Computed values

Q: What does PBEsol on HSE06 geometries give for a nearest-neighbor F_O–N_i pair in monoclinic HfO2 (charge +1, spin 1/2, on the O site with 3 Hf at a mean 2.08 Å, about C1 symmetry, nucleus: Hf with 6 O at 2.11 to 2.21 Å, 1 N at 2.20 Å and 1 F at 2.26 Å, 2.2 Å from the atom with the most spin) (remark: this charge is never the stable one; the isotropic part lacks core polarization)?
A: The ¹⁷⁷Hf isotropic hyperfine parameter a_iso is -11.3 MHz and the axial part (A∥ − A_iso)/2 of the ¹⁷⁷Hf hyperfine tensor is 0.64 MHz.